Computed values

According to PBE+D3, a freestanding sheet of Ga2TeSe (space group P3m1, no. 156) (2-layer) has a valence band maximum below the vacuum level of 4.9 eV.
According to PBEsol+D3(BJ), a neutral Mg-on-Zn antisite in MgZnO2 (space group R3m) (28-atom cell, from the pure elements) has an energy of formation of -2.3 eV.
According to PBE+D3(BJ), a sheet of Sb4SSe2Te3 (space group Cm) (1 layer) has a computed bandgap energy of 0.6 eV.
At the MACE-MPA-0 (machine-learned potential) level, BeTi (space group R-3m, no. 166) shows an average volume per atom of 13 Å³/atom.